crystal	space group	functional	remark	energy of mixing from NbN and TaN in the I41md structure [meV/atom]
ordered Ta0.25Nb0.75N	C2	LDA	doubtful: it includes the strain energy of another functional's geometry	-2.367